DFT results

formula & space group & theory & result \\
\hline
germanium antimonide & #12 & r2SCAN+rVV10 & energy above hull 53 meV/atom; cohesive energy 3.38 eV/atom; density 5.73 g/cm³; formation energy with spin-orbit coupling 0.055 eV/atom \\
Ca$_2$CoZrO$_6$ & #14 & r2SCAN+U shifted to the HSE06 gap & onset of direct absorption at 1 per μm 2.88 eV; calculated onset above band gap 0.12 eV; onset of direct absorption at 10 per μm 3.04 eV; direct absorption at 589 nm 0.00 per μm; efficiency of an ideal solar cell 0.5 μm thick by direct absorption 6.1 % \\
BaGa$_2$Sn$_2$ & #139 & r2SCAN & nearest neighbours (Ga–Sn) 2.82 Å; nearest neighbours (Ba–Ga) 3.68 Å \\
SrLaFeRuO6 & Pc & r2SCAN+U & field gradient Vzz (Sr) -3.98 ×10²¹ V/m²; field gradient's asymmetry (Sr) 0.55; quadrupole coupling size (Sr) 29.4 MHz; highest NQR line (Sr) 4.78 MHz; field gradient Vzz (La) -10.3 ×10²¹ V/m²; field gradient's asymmetry (La) 0.55 \\